First-principles data

- (110)-oriented BaSrIn surface (space group F-43m, cubic), film 11.5 angstroms in thickness: r2SCAN WF 2.70 eV
- V3RuRh4 (space group Amm2, orthorhombic), Mn-for-vanadium substitution (site 1 of 3), 1 in every 12 substituted: HISS (remark: doubtful: the cell isn't fully relaxed) DOS within ~0.4 eV of E_F 0.373 states/eV per atom, spin polarisation of the electronic states near the Fermi level 25.40 %, net spin magnetisation per cell 15.81 μB, maximum local spin moment 4.484 μB